According to r2SCAN+U+rVV10, the (110) surface of rokühnite (FeCl2·2H2O) (terminated by H over ClO) has a tensile surface stress averaged over directions of 0.3 N/m.

At the r2SCAN level, a gallium–copper defect pair (Ga_Si–Cu_i) in alpha-quartz SiO2 (P3221, No. 154) (remark: the host may rearrange around Ga_Si–Cu_i(-2)) shows a transition level above valence band (0/-2) of 5.74 eV.